Computed values

Compound & System & Method & Remark & DOS(EF) of cation plane 13 [per eV per cation] & DOS(EF) of cation plane 14 [per eV per cation] & DOS(EF) of cation plane 15 [per eV per cation] & DOS(EF) of cation plane 16 [per eV per cation] & DOS(EF) of cation plane 17 [per eV per cation] \\
\hline
short-circuited thin-film capacitor of (001)-oriented P4mm BaTiO3 contacted by the RuO2 planes of two SrRuO3(001) electrodes & 17 cation planes thick, ending in BaO, cubic perovskite SrRuO3 strained to fit the film, abrupt single-domain model, with Ca in place of all the outermost cations at its top interface, polarized toward the top interface, planes counted from the interface that the polarization points away from & r2SCAN+rVV10 & not checked against measurements & 3.1e-05 & 0.0045 & 0.0014 & 0.063 & 0.049 \\